First-principles data

Formula	Space group	Case	Method	Result
tetragonal Ba3Ga2	P4/mbm	neutral point defect V_Ga, periodic cell with 40 atoms	HSE06 hybrid DFT	density of states within about 0.4 eV of the Fermi level 0.928 states/eV per atom
L12 Fe3Ni	Pm-3m	-	DFT-LDA	density of states within about 0.4 eV of the Fermi level 1.379 states/eV per atom; spin polarisation near the Fermi level -11.83 %; largest spin moment on one atom 2.351 μB
MoAlGe	Fmm2	-	vdW-DF3-opt2	density of states within about 0.4 eV of the Fermi level 0.618 states/eV per atom
fluorite-type Al₂Pt	-	bismuth replacing aluminum, 1 in 16	HSE06 hybrid DFT	density of states within about 0.4 eV of the Fermi level 0.337 states/eV per atom
In2GaTe2Se	I4mm	neutral Te vacancy (next to 1 Ga and 5 In), 30-atom cell	MS1	density of states within about 0.4 eV of the Fermi level 0.336 states/eV per atom
monoclinic Se3Te3TiZr2	Cm	-	HSE06+D3(BJ)	density of states within about 0.4 eV of the Fermi level 0.162 states/eV per atom
triclinic Ge8Si3Sn3	P1	-	r2SCAN+SOC	density of states within about 0.4 eV of the Fermi level 0.056 states/eV per atom
orthorhombic AlGa2Hf2	Fdd2	neutral point defect Ga_Al, periodic cell with 30 atoms	AM05	density of states within about 0.4 eV of the Fermi level 0.489 states/eV per atom
CsCl-type MnRh	-	point defect Au_Rh, 1 of 16 replaced	r2SCAN meta-GGA	density of states within about 0.4 eV of the Fermi level 0.722 states/eV per atom; spin polarisation near the Fermi level 61.61 %; net spin moment of the cell 68.3 μB; largest spin moment on one atom 3.842 μB
triclinic PtRu3W2	P1	-	r2SCAN meta-GGA	density of states within about 0.4 eV of the Fermi level 0.900 states/eV per atom
Hf3NbS8	P-3m1	neutral S vacancy (site 2 of 4), 36-atom cell	HSE06+D3(BJ)	density of states within about 0.4 eV of the Fermi level 0.146 states/eV per atom
tetragonal La5S4Tl	I4/m	-	r2SCAN meta-GGA	density of states within about 0.4 eV of the Fermi level 0.452 states/eV per atom